With r2SCAN+rVV10, we obtain for a surface O atom (bonded to 3 Ir, and to Si of the adsorbate; 0.2 Å above the adsorbate-free surface's top heavy atom) beside reacted SiMe3Cl (split into C3H9Si (on O) and Cl (on Ir)) on Ir(111) surface with a 1/4 ML (2×2) oxygen overlayer in fcc hollow sites (coverage 0.98 per nm²) (remark: other products may be lower) a shortest O–Ir bond of 2.15 Å, a max. O-Ir bond distance of 2.20 Å and an O(surface)-Si(adsorbate) bond distance of 1.72 Å.